DFT results

Calculations on a surface Cu atom (bonded to 7 Cu, and to Zn of the adsorbate; level with the adsorbate-free surface's top heavy atom; one of 4 alike) beside the adsorbed product of the step ZnEt2 → ZnEt* + Et* on bare Cu(110) (coverage 0.93 per nm²) with RPBE ΔSCF on r²SCAN+rVV10 geometries (remark: its lab check passed, but had no case like this; the product may have lower forms) yield a Cu 2p3/2 binding energy (referenced to the Fermi level, calibrated to one measured line) of 932.55 eV and a Cu 2p3/2 core-level shift with respect to the substrate line of -0.26 eV.